Calculated properties

Q: What does optB88-vdW//rev-vdW-DF2 give for CH3CH(CH3)OH adsorbed on Mo(110) precovered with 1.1 PhMe per nm² (1.75 nm² cell) (remark: the same calculation in rev-vdW-DF2 missed its lab check on clean surfaces)?
A: The energy of adsorption (negative = exothermic) is -0.99 eV.

Q: What does DD-r²SCAN give for a rhenium-on-indium substitution in c-In$_2$O$_3$ (on the In site with 6 O neighbours at a mean 2.19 Å, net spin 1 μB at charge +3 and 2 μB at charge +2) (remark: the host also self-traps holes; such values missed their lab check)?
A: The emission bandwidth at 0 K for hole capture by a center of charge +2 is 0.49 eV.

Q: What does r²SCAN+rVV10//rev-vdW-DF2 give for BH2 adsorbed on Rh(211) precovered with 10.3 B per nm² (1.07 nm² cell) (remark: the same calculation in rev-vdW-DF2 missed its lab check on clean surfaces; the slab's lower magnetic state isn't used)?
A: The formation energy w.r.t. BH$_3$(g) + H$_2$(g) is -2.51 eV and the change in E$_{ads}$ with respect to the pristine surface (positive = less strongly bound) is 0.34 eV.

Q: What does RPBE//rev-vdW-DF2 give for Co(CH3CH(CH2)NC(CH3)NCH(CH3)CH3) adsorbed on Co/Si-terminated CoSi(100) precovered with 15.4 Si per nm² (1.56 nm² cell) (remark: the same calculation in rev-vdW-DF2 missed its lab check on clean surfaces; the surface itself rearranges; the layer rearranges into a higher form than its reference, and a lower one may exist; the layer is metastable; it binds differently on the clean surface)?
A: The change in E$_{ads}$ with respect to the pristine surface (positive = less strongly bound) is -1.33 eV.

Task: estimate the HSE06 ΔSCF on r²SCAN+rVV10 geometries result for a C atom (in C9H21O3Ti; bonded to H, O and 2 C; C-O 1.42 Å, C-C 1.52 Å) of the adsorbed product of the step Ti(OiPr)4 → Ti(OiPr)3* + OiPr* on clean wurtzite ZnO(10$\bar{1}$0) (coverage 0.75 per nm²) (remark: its lab check passed, but had no case like this; the product may have lower forms).
Answer: C 1s binding energy (referenced to the vacuum level of the adsorbate-free surface, calibrated to one measured line) 292.51 eV

Task: estimate the DD-PBE0 on HSE06 geometries result for a pair made of a tin-on-hafnium substitution and an oxygen self-interstitial in baddeleyite-type HfO$_2$ (charge -1, spin 1/2, about C1 symmetry, nucleus: Hf with 7 O at 2.04 to 2.25 Å, 3.19 Å from the atom with the most spin) (remark: this charge is never the stable one; the isotropic part lacks core polarization).
Answer: ¹⁷⁷Hf isotropic hyperfine parameter a$_{iso}$ -10.2 MHz and ¹⁷⁷Hf anisotropic hyperfine parameter b (A∥ = a + 2b) -0.37 MHz

Task: estimate the rev-vdW-DF2 result for adsorbed N(CH$_3$)$_2$ on RhAl(110) (mixed Al/Rh termination, Al precoverage 11.9 nm⁻²) (1.01 nm² cell) (remark: this method missed its lab check on clean surfaces).
Answer: E$_{form}$ (ref. CH$_4$(g), NH$_3$(g), H$_2$(g)) 0.38 eV and change in E$_{ads}$ with respect to the pristine surface (positive = less strongly bound) -0.97 eV

Q: What does a mean-field microkinetic model on RPBE//rev-vdW-DF2 (worse than guessing on published processes) give for thermal ALD Ru on Ru(10$\bar{1}$1) (precursor Ru(C$_6$H$_6$)(CHD), reactant NH$_3$) (doses: 10 Pa for 2 s then 100 Pa for 10 s, with 5 s purges, chd: 1,3-cyclohexadiene) (remark: this model missed its lab check; the model has no sink for the precursor's carbon, so any that stays limits growth; no growth of Ru; that may be false, as this functional puts deposition too far uphill)?
A: The net growth per cycle of ruthenium at a deposition temperature of 100 °C is 0.00 atoms/nm², the net growth per cycle of ruthenium at a deposition temperature of 200 °C is 0.00 atoms/nm², the net growth per cycle of ruthenium at a deposition temperature of 300 °C is 0.00 atoms/nm² and the net growth per cycle of ruthenium at a deposition temperature of 400 °C is 0.00 atoms/nm².

Q: What does B2GP-PLYP-D3(BJ)//ωB97X-D3(BJ) give for gaseous BH2(AsH3) (name: (arsine)dihydridoboron) (remark: not checked against measurements; the neutral has a lower form; this method's vertical and adiabatic electronic energies are in an impossible order, so at least one is poor)?
A: The adiabatic EA with rearrangement of the anion is 3.42 eV.

Q: What does RPBE//r²SCAN+rVV10 give for the reaction GeH4(g) + H* → GeH3* + H2(g) (exchange with a surface group; the molecule's H atom bonds to the surface group's H atom, and the rest of the molecule stays on the surface) at a surface N adatom on AlN(0001)-(2×2):H with N adatoms (1.00 nm² cell) (remark: not checked against measurements)?
A: The adsorption energy before reaction (negative if bound) is 0.10 eV.

Task: estimate the rev-vdW-DF2 result for the band of the O-H stretch of weakly hydrogen-bonded OH bonded to two Al (2 modes per cell) at the reacting site before the step O-H* + (O)2MoF4* → (O)3MoF3* + HF (earlier: MoF6 binds at O-H and loses F as HF, then the grafted group loses F as HF to another O-H) on hydroxylated α-Al$_2$O$_3$(0001) surface with 15.3 bridging OH groups per nm² (1.4 nm² cell).
Answer: ⟨d⟩ of the stretching bonds 0.973 angstrom

Task: estimate the PBEsol on r²SCAN+rVV10 geometries result for a free-standing (01-11) film of 6 cation layers cut from hexagonal (P-3m1) La2O3 (indexed on a 3.9 × 3.9 × 6.1 Å cell, 2×1 cell, with 3 HF taken up on each face per 55 Å² cell) (remark: not checked against measurements; sensitive to the arrangement of H).
Answer: magnitude of the vacuum-level step across the film 0.01 eV